Calculated properties

According to r2SCAN+rVV10, TiNb4CN4 in C2/m has a theoretical electronic band gap of 0.0 eV.
According to DFT-PBE, orthorhombic LiInSn<sub>2</sub>O<sub>6</sub> in Pmm2 has a CBM effective mass of 0.22 m0.
According to DFT-PBEsol, tetragonal IrWO<sub>5</sub> in I4mm has a formation enthalpy of -1.2 eV per atom.
According to DFT-r2SCAN, a 2D slab of CrSe<sub>2</sub> (uniaxial strain of +4% in the sheet plane, transverse to the shortest primitive vector, no Poisson relaxation) has an electron work function of 6.2 eV.
According to rSCAN, GaBP2 in P-6m2 (remark: doubtful) has a hole conductivity effective mass (directional harmonic mean) of 0.639 m0.
At the DFT-PBEsol level, rhombohedral NiAgCu<sub>2</sub> in R-3m shows a volume of 13 Å3/atom.
At the GLLB-SC level, a 2D slab of WSSe shows a theoretical min. direct gap of 2.356 eV.
At the DFT-PBEsol level, orthorhombic Ag<sub>5</sub>CuSn<sub>2</sub> in Pmm2 (-4.5% strain applied along the [100] axis) shows a density of electronic states g(E) within roughly 0.2 eV on either side of the Fermi level of 0.283 states/eV per atom and a uniaxial tensile stress (negative in compression) of -3.108 GPa.